Crystal, Space group, Functional, Result, lab value
barium tetratitanate, Pmmn, r²SCAN shifted to the HSE06 gap, n(0) 2.18; optical dielectric constant 4.73; index of refraction n for 589 nm light 2.24; Δn (long-wavelength limit) 0.054; optical anisotropy Δn (589 nm) 0.057; Abbe coefficient 24, "refractive index = 2.41 (orthorhombic, at 589 nm, middle principal value)"
C₁₆H₂₀O₃S, Cc, r²SCAN+rVV10 shifted to the HSE06 gap, n(0) 1.76; optical dielectric constant 3.10; index of refraction n for 589 nm light 1.82; Δn (long-wavelength limit) 0.273; optical anisotropy Δn (589 nm) 0.335; Abbe coefficient 16, -
CeMn2SnO6, R3, r²SCAN+U shifted to the HSE06 gap, n(0) 2.13; optical dielectric constant 4.55; index of refraction n for 589 nm light 2.29; Δn (long-wavelength limit) 0.056; optical anisotropy Δn (589 nm) 0.075; photon energy at which the direct absorption coefficient reaches 1 μm⁻¹ 2.62 eV, -
Mg4HgS5, R3m, r²SCAN shifted to the HSE06 gap, n(0) 2.11; optical dielectric constant 4.46; index of refraction n for 589 nm light 2.26; Δn (long-wavelength limit) 0.007; optical anisotropy Δn (589 nm) 0.094; photon energy at which the direct absorption coefficient reaches 1 μm⁻¹ 2.29 eV, -
GeNTe, C2/m, r²SCAN+rVV10 shifted to the HSE06 gap, n(0) 5.45; optical dielectric constant 29.7; Δn (long-wavelength limit) 3.676; optical anisotropy Δn (589 nm) 1.423; photon energy at which the direct absorption coefficient reaches 1 μm⁻¹ 0.83 eV; calculated onset–gap separation (E_onset − E_gap) 0.07 eV, -
C₄H₄O₄Br₂, C2/c, r²SCAN+rVV10 shifted to the HSE06 gap, n(0) 1.73; optical dielectric constant 3.00; index of refraction n for 589 nm light 1.76; Δn (long-wavelength limit) 0.181; optical anisotropy Δn (589 nm) 0.201; Abbe coefficient 40, -
Cl₃Eu₃LiO₄Si, Pmna, r²SCAN shifted to the HSE06 gap, n(0) 1.80; optical dielectric constant 3.24; index of refraction n for 589 nm light 1.85; Δn (long-wavelength limit) 0.021; optical anisotropy Δn (589 nm) 0.026; Abbe coefficient 18, -
Na₆O₅Po, I4mm, r²SCAN shifted to the HSE06 gap, n(0) 1.90; optical dielectric constant 3.62; index of refraction n for 589 nm light 2.00; Δn (long-wavelength limit) 0.000; optical anisotropy Δn (589 nm) 0.035; Abbe coefficient 11, -
C₁₃H₉BCl₃N, P1̄, r²SCAN+rVV10 shifted to the HSE06 gap, n(0) 1.96; optical dielectric constant 3.82; index of refraction n for 589 nm light 2.11; Δn (long-wavelength limit) 0.630; optical anisotropy Δn (589 nm) 0.836; photon energy at which the direct absorption coefficient reaches 1 μm⁻¹ 2.63 eV, -
Ge₂MgMnO₆, P2₁/c, r²SCAN+U shifted to the HSE06 gap, n(0) 1.79; optical dielectric constant 3.21; index of refraction n for 589 nm light 1.82; Δn (long-wavelength limit) 0.023; optical anisotropy Δn (589 nm) 0.022; Abbe coefficient 34, -
Ba₂HfMnSe₅, Cmc2₁, r²SCAN+rVV10 shifted to the HSE06 gap, n(0) 2.58; optical dielectric constant 6.64; index of refraction n for 589 nm light 2.84; Δn (long-wavelength limit) 0.174; optical anisotropy Δn (589 nm) 0.225; photon energy at which the direct absorption coefficient reaches 1 μm⁻¹ 1.82 eV, -
AsCl₃P₂Sr₆, C2/m, r²SCAN+rVV10 shifted to the HSE06 gap, n(0) 2.26; optical dielectric constant 5.11; index of refraction n for 589 nm light 2.56; Δn (long-wavelength limit) 0.018; optical anisotropy Δn (589 nm) 0.126; photon energy at which the direct absorption coefficient reaches 1 μm⁻¹ 2.28 eV, -
Cl₂Cs₂CuF₄, I4/mmm, r²SCAN shifted to the HSE06 gap, n(0) 1.78; optical dielectric constant 3.16; index of refraction n for 589 nm light 1.85; Δn (long-wavelength limit) 0.520; optical anisotropy Δn (589 nm) 0.664; photon energy at which the direct absorption coefficient reaches 1 μm⁻¹ 3.59 eV, -
RuAsTe, P21/c, r²SCAN shifted to the HSE06 gap, n(0) 4.31; optical dielectric constant 18.6; index of refraction n for 589 nm light 5.09; Δn (long-wavelength limit) 0.166; optical anisotropy Δn (589 nm) 0.585; photon energy at which the direct absorption coefficient reaches 1 μm⁻¹ 1.38 eV, -
BaMgF6, C2/m, r²SCAN shifted to the HSE06 gap, n(0) 1.68; optical dielectric constant 2.83; index of refraction n for 589 nm light 1.80; Δn (long-wavelength limit) 0.644; optical anisotropy Δn (589 nm) 0.887; photon energy at which the direct absorption coefficient reaches 1 μm⁻¹ 3.16 eV, -
Cs2BrF, P4/nmm, r²SCAN+rVV10 shifted to the HSE06 gap, n(0) 1.60; optical dielectric constant 2.55; index of refraction n for 589 nm light 1.62; Δn (long-wavelength limit) 0.005; optical anisotropy Δn (589 nm) 0.006; Abbe coefficient 42, -
C₅H₆N₂OSe, P2₁/c, r²SCAN+rVV10 shifted to the HSE06 gap, n(0) 1.94; optical dielectric constant 3.75; index of refraction n for 589 nm light 2.03; Δn (long-wavelength limit) 0.488; optical anisotropy Δn (589 nm) 0.569; Abbe coefficient 11, -
K3Ge(OH)S3·H2O, P-1, r²SCAN shifted to the HSE06 gap, n(0) 1.81; optical dielectric constant 3.27; index of refraction n for 589 nm light 1.85; Δn (long-wavelength limit) 0.116; optical anisotropy Δn (589 nm) 0.132; Abbe coefficient 26, -
HgPS₄Tl, P2₁/m, r²SCAN+rVV10 shifted to the HSE06 gap, n(0) 2.56; optical dielectric constant 6.53; index of refraction n for 589 nm light 2.77; Δn (long-wavelength limit) 0.184; optical anisotropy Δn (589 nm) 0.238; photon energy at which the direct absorption coefficient reaches 1 μm⁻¹ 2.47 eV, -
Ag₂La₂O₂SeTe, P4mm, r²SCAN shifted to the HSE06 gap, n(0) 2.65; optical dielectric constant 7.01; index of refraction n for 589 nm light 2.93; Δn (long-wavelength limit) 0.044; optical anisotropy Δn (589 nm) 0.023; photon energy at which the direct absorption coefficient reaches 1 μm⁻¹ 2.14 eV, -
CoO2, C2/m, r²SCAN+U shifted to the HSE06 gap, n(0) 2.89; optical dielectric constant 8.37; index of refraction n for 589 nm light 3.47; Δn (long-wavelength limit) 0.124; optical anisotropy Δn (589 nm) 0.333; photon energy at which the direct absorption coefficient reaches 1 μm⁻¹ 2.33 eV, -
Cl₄NaPd, P2₁/c, r²SCAN+rVV10 shifted to the HSE06 gap, n(0) 2.20; optical dielectric constant 4.85; index of refraction n for 589 nm light 3.35; Δn (long-wavelength limit) 0.253; optical anisotropy Δn (589 nm) 2.217; photon energy at which the direct absorption coefficient reaches 1 μm⁻¹ 2.02 eV, -
potassium iron(II) fluoride, Cmmm, r²SCAN+U shifted to the HSE06 gap, n(0) 1.50; optical dielectric constant 2.26; index of refraction n for 589 nm light 1.51; Δn (long-wavelength limit) 0.012; optical anisotropy Δn (589 nm) 0.012; Abbe coefficient 67, -
LiMo₂NpO₈, C2, r²SCAN shifted to the HSE06 gap, n(0) 2.39; optical dielectric constant 5.73; index of refraction n for 589 nm light 2.34; Δn (long-wavelength limit) 0.215; optical anisotropy Δn (589 nm) 0.644; photon energy at which the direct absorption coefficient reaches 1 μm⁻¹ 1.67 eV, -
InO₄ScZn, Imma, r²SCAN shifted to the HSE06 gap, n(0) 1.96; optical dielectric constant 3.83; index of refraction n for 589 nm light 2.00; Δn (long-wavelength limit) 0.009; optical anisotropy Δn (589 nm) 0.009; Abbe coefficient 32, -
Cd₂ClP₃, C2/c, r²SCAN shifted to the HSE06 gap, n(0) 2.73; optical dielectric constant 7.44; index of refraction n for 589 nm light 3.02; Δn (long-wavelength limit) 0.167; optical anisotropy Δn (589 nm) 0.266; photon energy at which the direct absorption coefficient reaches 1 μm⁻¹ 2.53 eV, -
K₃Gd(C₂O₄)₃·3H₂O, P1̄, r²SCAN+rVV10 shifted to the HSE06 gap, n(0) 1.59; optical dielectric constant 2.52; index of refraction n for 589 nm light 1.60; Δn (long-wavelength limit) 0.135; optical anisotropy Δn (589 nm) 0.144; Abbe coefficient 53, -
InGa3O6, Cm, r²SCAN shifted to the HSE06 gap, n(0) 1.89; optical dielectric constant 3.56; index of refraction n for 589 nm light 1.92; Δn (long-wavelength limit) 0.053; optical anisotropy Δn (589 nm) 0.049; Abbe coefficient 32, -
Br₅K₂MgRb, Immm, r²SCAN+rVV10 shifted to the HSE06 gap, n(0) 1.67; optical dielectric constant 2.80; index of refraction n for 589 nm light 1.70; Δn (long-wavelength limit) 0.007; optical anisotropy Δn (589 nm) 0.007; Abbe coefficient 37, -
F₅InLiNa, C2/c, r²SCAN shifted to the HSE06 gap, n(0) 1.39; optical dielectric constant 1.94; index of refraction n for 589 nm light 1.40; Δn (long-wavelength limit) 0.012; optical anisotropy Δn (589 nm) 0.012; Abbe coefficient 83, -
Cl₆KMoSr, P3̄1c, r²SCAN+U+rVV10 shifted to the HSE06 gap, n(0) 1.73; optical dielectric constant 3.01; index of refraction n for 589 nm light 1.77; Δn (long-wavelength limit) 0.021; optical anisotropy Δn (589 nm) 0.022; Abbe coefficient 30, -
As₂Br₉Fr₃, P3̄m1, r²SCAN+rVV10 shifted to the HSE06 gap, n(0) 2.24; optical dielectric constant 5.00; index of refraction n for 589 nm light 2.46; Δn (long-wavelength limit) 0.008; optical anisotropy Δn (589 nm) 0.024; photon energy at which the direct absorption coefficient reaches 1 μm⁻¹ 2.66 eV, -